Computed values

1. Zr₃CoPtNiAl₃ (P3), neutral aluminum-site vacancy (V_{Al}), 27-atom cell, from the pure elements: PET-OMat-S (machine-learned potential) E_f 2.45 eV